With r²SCAN ΔSCF on r²SCAN+rVV10 geometries, we obtain for a surface Zr atom (bonded to 8 O; 1.9 Å below the adsorbate-free surface's top heavy atom) beside intact adsorbed BCl3 on hydroxylated monoclinic ZrO2(-111), with 4.5 bridging OH per nm² (coverage 0.75 per nm²) (remark: its lab check passed, but had no case like this; a bond of the surface opens; less sure for a transition metal in a compound) a Zr 3d5/2 relative binding energy (substrate line set to zero) of 0.21 eV, an initial-state term of ΔE_B(Zr 3d5/2) relative to the substrate line of 0.16 eV and a final-state contribution to the Zr 3d5/2 core-level shift relative to the substrate peak of 0.05 eV.